compound, symmetry, case, theory, mode kinetic energy fraction on the defect C, mode kinetic energy fraction on the defect Si, tilt of the defect C atom's oscillation direction away from the c-axis [°]
alpha-aluminum oxide, R-3c, "Si–C complex (Si_Al–C_O), charge +1, C1 symmetry, local vibrational mode: the only one, shared by the defect's C and Si", r2SCAN, 0.68, 0.21, 53